DFT results

GeSe (P63/mmc) by revTPSS (remark: doubtful: it includes the strain energy of another functional's geometry) => ΔE relative to the B1 phase 65.84 meV atom⁻¹
In$_{3}$GaP$_{4}$ (#217) by PET-MAD-S 1.6 (machine-learned potential) => V/N 19.7 Å³ per atom
TiSnTe$_{4}$, 2D sheet by GGA-PBEsol => density of states N(E) averaged over approximately E$_{F}$ ± 0.2 eV 0.467 states/eV per atom
BiVO$_{2}$Se$_{2}$ (#65) by MACE-MPA-0 (machine-learned potential) => min. optical phonon freq. at Γ (imag. as negative) -133.3 cm^-1